| crystal | symmetry | case | functional | remark | result |
|---|---|---|---|---|---|
| alpha-mercury sulfide | - | neutral S vacancy (V_S), S-rich chemical potentials | r2SCAN+rVV10 | - | unrelaxed defect formation energy 2.57 eV; ΔM_tot 0.0 Bohr magnetons |
| tetragonal Cu1 Ga1 O3 S1 Sr2 | P4/nmm, #129 | O vacancy (V_O), Wyckoff 4f, x = 0.75, y = 0.25, z = 0.29 | r2SCAN with HSE06 band edges | further charges may be stable | zero-phonon line energy E_ZPL for capture of an electron by the defect with charge +1 1.05 eV; Franck–Condon shift for electron capture at charge +1 0.67 eV; avg. phonon energy (e⁻ capture at q = +1) 39 meV; S (Huang–Rhys, lower bound) for e⁻ capture at q = +1 17.1; classical barrier for electron capture by multiphonon emission at a center of charge +1 0.05 eV |